Simulation summary

We ran r2SCAN + spin-orbit coupling on valence-band holes in silinaite (NaLiSi<sub>2</sub>O<sub>5</sub>·2H<sub>2</sub>O) and found that its Seebeck coefficient at 900 K (doping 1e+18 per cm³) is 822 μV/K, its Seebeck coefficient at 900 K (doping 1e+19 per cm³) is 624 μV/K, its Seebeck coefficient at 900 K (doping 1e+20 per cm³) is 425 μV/K and its Seebeck coefficient at 900 K (doping 1e+21 per cm³) is 226 μV/K.

When electrons in C2H4N8O2Rb2 (space group P21/c) is calculated with HSE06 + spin-orbit coupling (remark: The electrons are so heavy that they may hop rather than move in bands, which the calculation assumes), the Seebeck coefficient at 900 K (doping 1e+18 per cm³) is -759 μV/K, the Seebeck coefficient at 900 K (doping 1e+19 per cm³) is -560 μV/K, the Seebeck coefficient at 900 K (doping 1e+20 per cm³) is -362 μV/K and the Seebeck coefficient at 900 K (doping 1e+21 per cm³) is -157 μV/K.